Task: estimate the r2SCAN+rVV10 with HSE06 band edges result for Ag3Sn(100) (Pmmn) on top of YPtSb(110) (F-43m) (remark: this method failed a lab check: a barrier's change between two metals on one substrate).
Answer: barrier height ΦBn 0.700 eV and barrier height ΦBp -0.0575 eV

Task: estimate the r2SCAN+rVV10 with HSE06 band edges result for IrO2(110) (P4_2/mnm) on top of Cu2ZnSiS4(110) (Pmn2_1) (remark: this method failed a lab check: a barrier's change between two metals on one substrate).
Answer: barrier height ΦBn 1.98 eV and barrier height ΦBp 0.718 eV

Q: What does r2SCAN+rVV10 give for P63/mmc InGaO3(0001) on R-3 ZnSnF6(01-12)?
A: The interfacial work of separation is 0.887 J/m2, the minimum distance across the interface d_min is 1.98 Å and the interface dipole is -1.69 eV.

Q: What does r2SCAN+rVV10 give for FePt(001) (P4/mmm) on top of BaWO4(001) (I4_1/a) (remark: this method failed a lab check: work of separation)?
A: The interfacial work of separation is 1.09 J/m2.